First-principles data

SnHfO4 (Cmmm, #65) by HSE06 → calculated maximum gap around the Fermi energy 4.099 eV, calculated gap between the highest occupied and lowest unoccupied levels 4.099 eV
Ga2SeS (R3m) by HSE06 → calculated maximum gap around the Fermi energy 1.927 eV, calculated gap between the highest occupied and lowest unoccupied levels 1.927 eV
Hf2ZrTiO8 (I-4, #82) by HSE06 → calculated maximum gap around the Fermi energy 4.993 eV, calculated gap between the highest occupied and lowest unoccupied levels 4.993 eV
AlAs, cadmium atom occupying an aluminum lattice site, substituted fraction x = 1/16 by r²SCAN+D3(BJ) → calculated maximum gap around the Fermi energy 1.730 eV, calculated gap between the highest occupied and lowest unoccupied levels 0.000 eV [measured: undoped AlAs (F-43m): band gap 2.16 eV (approximate)]
MoRe2Se4 (P1), Ru substituting for Re (site 2 of 4), 1 in 8 by LDA (remark: doubtful: the moment doesn't fit the electron count, so bands are partly filled on this k-mesh) → calculated maximum gap around the Fermi energy 0.657 eV, calculated gap between the highest occupied and lowest unoccupied levels 0.000 eV
InGa2Al2As5 (R3m) by PBE → calculated maximum gap around the Fermi energy 0.385 eV, calculated gap between the highest occupied and lowest unoccupied levels 0.385 eV
Suzuki-type Li6MgCl8 (Fm-3m, #225), neutral chlorine vacancy (5-fold site), 30-atom supercell by HSEsol → calculated maximum gap around the Fermi energy 4.124 eV, calculated gap between the highest occupied and lowest unoccupied levels 1.156 eV, total spin moment ms of the cell 1 μB, largest on-site spin moment 0.061 μB
GeSi5N8 (F-43m, #216) by PBEsol → calculated maximum gap around the Fermi energy 3.413 eV, calculated gap between the highest occupied and lowest unoccupied levels 3.413 eV